Calculated properties

DFT-PBEsol predicts that a neutral vacant Nb site (next to 1 Nb and 7 Ta) in Ta₇Nb₉ in #221 (32 atoms per supercell) has an electronic DOS in a window of about ±0.4 eV centered on the Fermi energy of 1.283 states/eV per atom.